We ran rev-vdW-DF2 on As in place of one Si atom 5.4 Å below the Si-terminated C49-TiSi2(021) surface (axes a < c < b) (remark: the real surface would probably be partly covered by its own adatoms) and found that its As z-coordinate relative to the top atoms of the clean slab (positive towards vacuum) is -5.39 Å, its Δr(As) relative to the lattice site is 0.06 Å, its d_min(As–Si) is 2.47 Å, its d_min(As–Ti) is 2.58 Å, its net Bader charge of As is -1.02 e and its largest host-lattice atomic displacement u_max is 0.26 Å.
When a free-standing Hf0.5Zr0.5O2 slab (parent phase: polar orthorhombic Pca21, orientation: (111), cation layers: 2) (bare slab with optimized in-plane lattice, c as the polar axis, Hf planes alternating with Zr planes, areas and positive/negative faces defined as cut) is calculated with r²SCAN on r²SCAN+rVV10 geometries (remark: not checked against measurements; the film left that phase as it relaxed, and what it became depends on the search), the surface excess energy per unit area relative to the parent crystal, averaged over both sides is 0.954 J m⁻², the E − E(bulk monoclinic P21/c) is 730.0 meV per cation and the vacuum level (VL) offset of the +P face with respect to the −P face is -0.39 eV.
We ran DFT (PBEsol) on Al3Li (space group Pm-3m) (remark: not checked against measurements) and found that its Schottky formation energy per f.u. (isolated vacancies) is 3.58 eV, its formation energy of a well-separated antisite pair is 0.50 eV, its aluminum vacancy-interstitial pair formation energy, defects far apart is 3.53 eV and its lithium vacancy-interstitial pair formation energy, defects far apart is 2.62 eV.
When the reaction O-H* + Mo(C6H6)2 → O-Mo(C6H6)(C6H6·H)* at a full inhibitor layer of bis(dimethylamino)dimethylsilane (bound by SiMe2(NMe2)2 + H* → SiC4H12N* + C2H7N; 2.1 per nm²), less one molecule per cell, on amorphous SiO2 with 4.1 OH per nm² (1.45 nm² cell) is calculated with HSE06-D3(BJ)//r²SCAN+rVV10 (remark: not checked against measurements; a spectator ligand has slipped on or left its metal; a structure isn't fully relaxed; one patch of a glass that a learned potential made; the reference layer relaxed to a lower form; the slab has a lower form), the transition-state level, with the zero of energy at the separated reactants is 1.37 eV and the shift of the transition-state energy by the inhibitor, inhibited less uninhibited surface, each at its best site is 1.22 eV.
We ran PBEsol on r²SCAN geometries on W on Mo's site in MoSi2 (space group I4/mmm) (rich limits set by the pure elements or spontaneous vacancies, ignoring other compounds) (remark: not checked against measurements; may not be converged with the cell's size) and found that its W impurity formation energy in the Mo-rich limit, referenced to bulk W is 0.45 eV and its W impurity formation energy in the Si-rich limit, referenced to bulk W is -1.35 eV.
When the reaction B-O + HF → B-F + H-O of one molecule with one B-O bond in borosilicate glass with a 4:15 molar ratio of boron to silicon (model composition Si30B8O72) (attack on B bonded to 3 O, cleaving one 1.38 Å bond to O that bridges 2 B at 130°, site chosen for low product energy) is calculated with r²SCAN on r²SCAN+rVV10 geometries (remark: barely checked against measurements; the glass is a bond-switching model; probably about 0.2 eV too low, to judge by coupled cluster on molecules), the saddle-point energy (isolated molecule + pristine glass taken as zero) is 0.51 eV and the E_a (from the molecule's lowest state next to the bond) is 0.82 eV.
When an inhibitor layer of C6H6 (bound by C6H6 → C6H5* + ½ H2) on pristine W(110) (slab cell with a surface area of 1.48 nm²) is calculated with rev-vdW-DF2//r²SCAN+rVV10 (remark: r2SCAN+rVV10 missed its lab check on layers' densities and losses), the maximum coverage before sites run out or added molecules gain over 2.0 eV less than the first is 2.7 molecules per nm².
We ran rev-vdW-DF2 on Al(CH3)ClI(ads) on Al-terminated CuAl2(001), θ phase and found that its shortest Al(adsorbate)–Al(surface) bond length is 2.57 Å, its shortest adsorbate-to-substrate Cl–Al bond distance is 2.40 Å, its shortest adsorbate-to-substrate I–Al bond distance is 2.81 Å, its Al-C bond length of the adsorbed species is 1.96 Å, its C-H bond length of the adsorbed species is 1.10 Å and its Al-Cl bond length of the adsorbed species is 2.34 Å.
When an In atom (neighbours O at 2.12, 2.12, 2.16, 2.16, 2.18 and 2.57 Å; nearest metal Ga at 2.86 Å; 4.51 Å from the defect) at an O vacancy (charge +1; the missing O was bonded to 1 In, 1 Ga and 2 Zn; nearest metals Ga at 1.9 Å, Zn at 2.0 Å, Zn at 2.3 Å, In at 2.5 Å and Zn at 3.0 Å) in melt-quenched amorphous InGaZnO4 (quench rate 3 K/ps) is calculated with LAK on r²SCAN geometries (remark: a learned potential made the glass; this form is never the stable one in HSE06), the site-projected s spin magnetisation (PAW sphere) is 0.003 electrons, the spin-up minus spin-down p occupancy of the atom's PAW sphere is 0.001 electrons and the d-projected spin population within the atomic PAW sphere is 0.000 electrons.
We ran r²SCAN+rVV10 on polar orthorhombic (Pca21) HfO2 ((011) film under 0% biaxial strain, lowest of the unconstrained polarization-reversal paths found, 32 f.u. reversed) (remark: not checked against measurements) and found that its energy barrier for polarization reversal is 56.4 meV per formula unit.
We ran r2SCAN meta-GGA on substitutional Mo on the Cu site in amorphous Cu50Zr50 (averaged over sites) (remark: this method missed its lab check; a learned potential made the glass; some hops end in hardly any well; some hops differ from the host atom's; only 1 site gave a value; sites were chosen for an easy hop of the host's atom) and found that its vacancy-mechanism activation energy referenced to Cu self-diffusion, ΔE_m − E_b with E_b positive for attraction is -0.55 eV.
We ran rev-vdW-DF2//r²SCAN+rVV10 on the reaction Ta(NMe2)5 → Ta(NMe2)4* + NMe2* (Ta(NMe2)5 = pentakis(dimethylamido)tantalum) on pristine Mo(110) (slab cell with a surface area of 1.12 nm²) (remark: r2SCAN+rVV10 missed its lab check on barriers; the adsorbed molecule has a nearly broken bond; the saddle covers only part of the step) and found that its reaction barrier from the adsorbed state is 1.23 eV.
We ran rev-vdW-DF2//r²SCAN+rVV10 on the reaction SiHCl(g) → SiHCl* (addition to dangling bonds; the Si atom bridges the two sites) at the two atoms of the upper terrace's last dimer (bare Si and bare Si) on clean Si(001)-(2×1) surface with rebonded SB step edges (lateral cell area of 4.73 nm²) (remark: not checked against measurements; the steps were kept buckled, though a level form with spins is lower in some methods) and found that its reaction energy from separated reactants to product is -2.79 eV.
We ran PBEsol on r²SCAN+rVV10 geometries on a proton bound to O at the 180° domain wall on (100) in tetragonal PbTiO3 (with a and b clamped to SrTiO3, charge +1, defect at (0.5, 0.5, 0) of the non-polar parent's cell, one defect per 65 Å² of wall) (remark: not checked against measurements; uncorrected for its images' field, which can attract the wall) and found that its domain-wall binding energy of the defect (positive = bound) is 0.151 eV and its absolute energy difference between the two domains is 0.001 eV.
We ran r²SCAN-D4//ωB97X-D3(BJ) on the post-reactive complex for Co(CH2CHCH2)(CO)3 + SiH2Cl2 → Co(SiHCl2)(CO)3 + CH3CHCH2 (silylation, gas phase) (S = 0) (remark: not checked against measurements) and found that its ΔH(298 K) relative to separated reactants is -81.8 kJ mol⁻¹.
We ran r²SCAN+rVV10 on an adsorbed tungsten cluster of 5 atoms on clean AlN(10-10) (most stable isomer lying flat on the surface) and found that its r_min(W-W) within the cluster is 2.25 Å, its nearest-neighbor distance to a surface N atom is 1.97 Å, its cluster charge by Bader (QTAIM) partitioning is 0.33 e, its net spin magnetization of the cluster by Hirshfeld partitioning is 1.8 Bohr magnetons and its metal–support adhesion energy of the whole cluster, with the free cluster held in its adsorbed shape (positive if bound) is 13.11 eV.
When polar orthorhombic (Pca2_1) HfO2, Si on 6.25% of cation sites, uncompensated O vacancies on 1.56% of O sites (fully relaxed, one Hf30Si2O63 special quasirandom structure (SQS), single-domain, x_1 along the long axis and x_3 along P, with P referenced to fluorite) is calculated with DFT (PBEsol) (remark: not checked against measurements), the d33 is -3.0 pm/V, the d31 is -4.4 pm/V, the d32 is -0.6 pm/V, the d15 is -6.6 pm/V, the d24 is 10.7 pm/V and the d33,f of a substrate-clamped film along the c axis is -4.45 pm/V.
When Ru(PF2)2(PF3)2(a) → Ru(PF2)(PF3)2(a) + PF2(a) on the ruthenium (0001) surface is calculated with r²SCAN+rVV10//rev-vdW-DF2 (remark: this method puts whole depositions too far uphill), the reaction energy E_rxn, non-interacting separate adsorbates is 0.21 eV.
We ran a collision-limit estimate on ωB97M(2)//PBE0-D3(BJ) on the gas-phase reaction CuCp(thf) → CuCp + THF (thf: tetrahydrofuran) (remark: not checked against measurements) and found that its log10 of the upper limit to the high-pressure-limit rate constant (s⁻¹) at 200 °C is 5.1, its log10 of the upper limit to the high-pressure-limit rate constant (s⁻¹) at 300 °C is 7.4 and its log10 of the upper limit to the high-pressure-limit rate constant (s⁻¹) at 400 °C is 9.0.
We ran r²SCAN on r²SCAN+rVV10 geometries on the reaction Si-OH + NH3 → Si-NH2 + H2O of one molecule with one Si-OH bond in amorphous SiO2 with one OH group to six Si (modelled as Si36O75H6) (at one 1.61 Å bond picked for a low transition state, with the attacked Si bonded to 4 O, and the leaving O to 1 H and 1 Si at an angle of 125° to the bond) (remark: the same calculation in r2SCAN+rVV10 missed its lab check on reaction energies; the glass is a bond-switching model) and found that its reaction energy (relative to the gas-phase molecule and pristine glass, by-product in the gas phase, negative if exothermic) is 0.62 eV.
When the gas-phase dissociative electron attachment e⁻ + CoF2 → CoF + F⁻ is calculated with ωB97M-V//ωB97X-D3(BJ) (remark: not checked against measurements; a ground state's spin is unsure; spin-contaminated), the thermodynamic threshold energy at 0 K is 1.91 eV.
We ran r²SCAN on HSE06 geometries on P on Si's site next to interstitial C in 4H-SiC (space group P63mc) (4H polytype, charge 0, spin 1/2, on the hexagonal site of Si, about Cs symmetry, nucleus: C with 4 Si at 1.85 to 1.91 Å, 2.67 Å from the atom with the most spin, mean of 2 alike) and found that its spin density integrated over the atom's Voronoi cell is 0.022 electrons.
We ran scalar-relativistic r²SCAN on a free pair of neutral zirconium and tin atoms (b = 0 trajectory on the lowest electronic state found, as a function of relative translational energy) (remark: not checked against measurements) and found that its closest-approach distance at 300 eV is 0.943 Å, its closest-approach distance at 1000 eV is 0.698 Å and its closest-approach distance at 3000 eV is 0.4937 Å.
We ran HSE06 on r²SCAN geometries on an In atom (neighbours O at 2.08, 2.09, 2.13, 2.20, 2.25 and 2.55 Å; nearest metal Ga at 2.98 Å; 4.0 Å from the defect) at an O vacancy (charge +1; the missing O was bonded to 1 In and 3 Ga; nearest metals Ga at 2.1 Å, In at 2.1 Å, Ga at 2.2 Å, Ga at 2.4 Å and Ga at 3.2 Å) in amorphous In-Ga-O with In:Ga = 1:2 (remark: not checked against measurements; a learned potential made the glass; it may ionize in a larger cell; this method's Ga and In couplings were 30 to 70% too small in two measured radicals; the isotropic part lacks core polarization; this form is never the stable one in HSE06) and found that its A_iso(¹¹⁵In) is 75.1 MHz, its ¹¹⁵In hyperfine interaction along the principal axis of weakest coupling is 74.3 MHz, its ¹¹⁵In HFCC (intermediate-magnitude principal component) is 74.5 MHz and its ¹¹⁵In hyperfine coupling tensor principal component (largest in magnitude) is 76.4 MHz.
We ran r²SCAN+rVV10 on the reaction Ru(tmm)(CO)3 → C7H5O3Ru* + H* (by C-H scission; Ru(tmm)(CO)3 = tricarbonyl(trimethylenemethane)ruthenium) at a full inhibitor layer of acetic acid (bound by AcOH → C2H3O2* + ½ H2; 6.8 per nm²), less one molecule per cell, on pristine Co(0001) (slab cell with a surface area of 1.47 nm²) (remark: not checked against measurements; an unconfirmed saddle; the inhibitors move aside, over an unknown barrier; the top may be a constrained point on the way into the layer) and found that its transition-state level, with the zero of energy at the separated reactants is 0.86 eV, its reaction barrier from the adsorbed state is 1.37 eV and its shift of the transition-state energy by the inhibitor, inhibited less uninhibited surface, each at its best site is 3.25 eV.
When a surface Si atom (bonded to 3 Co and 3 Si, and to In of the adsorbate; level with the adsorbate-free surface's top heavy atom) beside intact adsorbed InCl3 on bare CoSi2(111), ending in a Si-Co-Si trilayer (coverage 0.91 per nm²) is calculated with RPBE ΔSCF on r²SCAN+rVV10 geometries (remark: its lab check passed, but had no case like this; at best metastable, as a reacted form is lower), the Si 2p3/2 core-level binding energy relative to E_F (calibrated against one experimental peak) is 98.89 eV and the XPS chemical shift of Si 2p3/2 from the substrate component is -0.61 eV.
When atomic F adsorbed on chlorinated α-Al2O3(0001), with 5.1 terminal Cl and 5.1 bridging OH per nm² (at an adsorbate coverage of 0.73 per square nanometre) is calculated with r²SCAN+rVV10 (remark: distant slab atoms move, so it may depend on the cell's size; at best metastable, as a reacted form is lower in r2SCAN+rVV10), the slab deformation energy is 2.20 eV, the adsorbate-slab interaction energy, excluding deformation energies is -4.29 eV, the nonlocal dispersion contribution to the adsorption energy is -0.09 eV, the adsorption ΔZPE is 0.06 eV and the highest normal-mode wavenumber of the adsorbate in the harmonic approximation is 680 cm^-1.
When an O atom (bonded to 3 In and 1 Ga at 1.84 to 2.35 Å) in amorphous 3:1:1 indium-gallium-zinc oxide (quenched structure 2, no defects) is calculated with r²SCAN with semicore states (remark: such values missed their lab check; a learned potential made the glass; the sign means little, as η is near 1), the ¹⁷O NMR quadrupolar coupling parameter C_Q is 1.67 MHz.
We ran a mean-field microkinetic model on rev-vdW-DF2 (worse than guessing on published processes) on AB-type thermal ALD of IrAl on Al/Ir-terminated IrAl(110) (A = IrH(PF3)4, B = Al(CH3CH(CH2)CH3)3) (doses: 10 Pa for 2 s then 100 Pa for 10 s, with 5 s purges) (remark: this model missed its lab check; growth from the precursor alone may be false; no growth of IrAl, with solid C favoured; that may be false, as this functional puts deposition too far uphill; not yet steady) and found that its net growth per cycle (GPC) of Al at 200 °C is 0.00 atoms/nm² and its net growth per cycle (GPC) of Ir at 200 °C is 0.00 atoms/nm².
When the reaction [C6H5N]H* + Ru(EtCp)2 → [C6H5N]Ru(EtCp)* + EtCpH (Ru(EtCp)2 = bis(ethylcyclopentadienyl)ruthenium) at a full inhibitor layer of aniline (bound by aniline + OH* → C6H6N* + H2O; 2.7 per nm²) on a-TiO2 with an OH site density of 4.1 sites/nm² (in-plane cell area 1.46 nm², pressure of the gas 10 Pa) is calculated with transition-state theory on rev-vdW-DF2//r²SCAN+rVV10 (remark: not checked against measurements; one patch of a glass that a learned potential made; the separated products may be too high; with estimated vibrations), the Arrhenius activation energy for product desorption into the gas phase at 250 °C is 0.70 eV and the 250 °C desorption rate constant of the gaseous product, as log10(k/s⁻¹) is 11.6.
We ran optB88-vdW on rev-vdW-DF2 geometries on an ordered monolayer of the sulfonic acid C18H38O3S (R-SO3H → RSO3* + ½ H2, R = octadecyl) on bare Cu(111) (4.55 molecules per nm², 1 per cell) (remark: not checked against measurements; noisy by about 0.05 eV) and found that its substrate workfunction (WF) before SAM deposition is 5.07 eV.
When a Ga atom (bonded to 5 O; 3.67 Å from the defect) at interstitial H (charge -1; as H on metal; nearest metals Zn at 1.8 Å, In at 2.0 Å, In at 2.1 Å, Zn at 3.2 Å and In at 3.3 Å) in amorphous 10:1:1 indium-gallium-zinc oxide is calculated with r2SCAN meta-GGA (remark: such values missed their lab check; a learned potential made the glass; usually not the lowest form at this charge), the nuclear quadrupole coupling constant C_Q of ⁷¹Ga is 6.9 MHz and the EFG asymmetry parameter η is 0.10.